| Compound | System | Theory | Remark | (+5/+4) charge transition level above the VBM of amorphous InGaZnO4 [eV] |
|---|---|---|---|---|
| nitrogen substituting for oxygen near the interface of amorphous Al2O3 on amorphous InGaZnO4 | 2.7 Å into the amorphous InGaZnO4 from interface 2 | DFT (r2SCAN) | one site in one model; the glass itself may hold the carrier; the defect moves or rebonds away from this site; an unsure charge correction; the same calculation in HSE06 missed its lab check | 0.49 |